First-principles data

formula	symmetry	case	theory	remark	substitutional energy [eV]
Nb2AsP	P1	Hf substituting for Nb (site 2 of 4), 1 in 12	r2SCAN	-	-0.3
TiSi (titanium monosilicide)	Cmmm	hafnium at the titanium position, 1/16 substitution	PET-MAD-S 1.6 (machine-learned potential)	-	0.4
CoFeNi	I4mm	aluminum at the cobalt position, 1/9 substitution	PBEsol	-	-1.3
La2O9Si3	P6_3/m	aluminum at the silicon position, 1/6 substitution	PBE+D3	doubtful: it includes the strain energy of another functional's geometry	2.1
NaCl-type tin antimonide	-	bismuth at the tin position, 1/16 substitution	PBEsol	doubtful	0.1
Ti3HfCN3	R3m	Zr substituting for Hf, 1 in 4	r2SCAN	doubtful	0.1
CGe3	R3m	aluminum at the germanium position (next to 3 C), 1/21 substitution	LDA	-	-1.7
LiPt7	Fm-3m	silver at the platinum position (next to 2 Li and 10 Pt), 1/28 substitution	LDA	doubtful: it includes the strain energy of another functional's geometry	0.6
C4Hf2MoSi	P3m1	antimony at the hafnium position (site 1 of 2), 1/8 substitution	r2SCAN	doubtful: it includes the strain energy of another functional's geometry	4.1
TaWS4	P-6m2	Nb substituting for Ta, 1 in 4	optB88-vdW	doubtful: it includes the strain energy of another functional's geometry	0.1
rutile-type silica	-	palladium at the silicon position, 1/8 substitution	LDA	-	7.9
CsCl-type nickel monoaluminide	-	germanium at the aluminum position, 1/16 substitution	PET-MAD-S 1.6 (machine-learned potential)	-	1.3
CGeS4	I-4	indium at the germanium position, 1/5 substitution	PET-OMat-S (machine-learned potential)	-	0.0
LiPt2	Fd-3m	magnesium at the lithium position, 1/8 substitution	PBE	-	-0.7
BInP2	P-4m2	germanium at the boron position, 1/8 substitution	PET-OMat-S+D3(BJ) (machine-learned potential)	-	-0.3
GeSi7W4	Amm2	arsenic at the silicon position (site 3 of 5), 1/14 substitution	revPBE	doubtful: it includes the strain energy of another functional's geometry	1.2
C3Hf2NZr2	R-3m	bismuth at the hafnium position, 1/8 substitution	LDA	doubtful: it includes the strain energy of another functional's geometry	7.3
BaPPt	P2_13	potassium at the barium position, 1/8 substitution	LDA	doubtful: it includes the strain energy of another functional's geometry	1.5
CaCl2-type germanium dioxide	-	nitrogen at the oxygen position, biaxial ε_∥ = -1% on (100), doping level 1/16	SCAN	doubtful: it includes the strain energy of another functional's geometry	4.3
CsO6Os2	I4_1/amd	rubidium at the cesium position, 1/4 substitution	PBE	-	0.1
1T-platinum diselenide	-	niobium at the platinum position, 1/9 substitution	PET-OMat-S (machine-learned potential)	doubtful: it includes the strain energy of another functional's geometry	-0.1
Li4SiO4 (lithium orthosilicate)	P-1	fluorine at the oxygen position (site 2 of 4), 1/16 substitution	PBEsol+D3	doubtful: it includes the strain energy of another functional's geometry	2.7
S2SeSn2Te	P3m1	arsenic at the tellurium position, 1/4 substitution	LDA	doubtful: it includes the strain energy of another functional's geometry	0.6
La2O3 (lanthanum oxide)	C2/m	chlorine at the oxygen position (4-fold site), biaxial ε_∥ = -2.4% on (10-10), doping level 1/24	PBE+D4	doubtful: it includes the strain energy of another functional's geometry	4.5
TaWCo6	P4/mmm	Nb substituting for W, 1 in 4	r2SCAN	-	-0.6
BaO6SrTiZr	F-43m	bismuth at the titanium position, 1/4 substitution	revPBE	doubtful: it includes the strain energy of another functional's geometry	7.5
willemite-II Si3N4	I-43d	O substituting for N, 1 in 16	LDA	doubtful: it includes the strain energy of another functional's geometry	1.0
Ta2W	P4/mmm	Hf substituting for Ta (next to 8 Ta), 1 in 16	PET-MAD-S 1.6 (machine-learned potential)	-	0.2
α-magnesium antimonide	-	indium at the magnesium position (7-fold site), 1/27 substitution	PBEsol+D3(BJ)-ATM	doubtful	1.0
Mg2CdZnO4	Cm	In substituting for Cd (site 2 of 2), 1 in 4	r2SCAN	-	0.5
Cd3Hg3Se2Te4	P1	Cl substituting for Se (site 1 of 2), 1 in 4	PBEsol	-	0.1
AlAs2Ga2N	Imm2	tellurium at the arsenic position (next to 4 Ga), 1/10 substitution	PET-OMAD-S (machine-learned potential)	-	0.5